With optB88-vdW//rev-vdW-DF2, we obtain for the reaction Al(CH3CH(CH2)CH3)3Br* + ZrBr3* → Al(CH3CH(CH2)CH3)2Br* + Zr(CH3CH(CH2)CH3)Br3* on Al-terminated D023-ZrAl3(110) (remark: the same calculation in rev-vdW-DF2 missed its lab check) an activation barrier from reactants adsorbed at infinite separation of 0.65 eV.